According to PET-OMat-S (machine-learned potential), monoclinic CdGeSn4S3Se3 (space group P2/m) has a bulk modulus K of 52 GPa. At the GGA-PBE level, a (010)-oriented surface of sinoite (disilicon dinitride oxide) (thickness t = 11.1 Å) shows an electron affinity χ of 3.48 eV. According to LDA (VWN), rhombohedral PtNiS2 (space group R3m) has an electronic DOS in a window of about ±0.2 eV centered on the Fermi energy of 0.590 states/eV per atom and a ⟨v_F⟩ of 4.792 10⁵ m/s. According to rev-vdW-DF2, a slab model of the (100) surface of tin monophosphide (SnP) (≈12 Å thick, Sn → Al substitution at the outermost Sn sites) (remark: doubtful) has an electronic DOS in a window of about ±0.2 eV centered on the Fermi energy of 0.342 states/eV per atom.